Computed values

RPBE on r²SCAN geometries run on iridium monosilicide (IrSi) [Pnma], Ni dissolved, rich limits set by the pure elements or spontaneous vacancies, ignoring other compounds (remark: not checked against measurements) finished: Ir-rich equilibrium activation enthalpy of interstitial diffusion, with its most stable site as the zero of energy = 2.47 eV, Si-rich equilibrium activation enthalpy of interstitial diffusion, with its most stable site as the zero of energy = 3.80 eV